## hydroxylated wurtzite ZnO(0001) (5.6 bridging OH/nm²), surface Zn atom (bonded to 3 O, and to O of the adsorbate; 1.3 Å below the adsorbate-free surface's top heavy atom) beside adsorbed atomic O, adsorbed at an areal density of 0.92/nm²
r2SCAN+rVV10 results
remark: the slab has an unscreened polarization field; a bond of the surface opens
min. Zn-O bond distance: 1.96 Å
largest bond length d(Zn–O): 2.03 Å
bond length between surface Zn and adsorbate O: 2.04 Å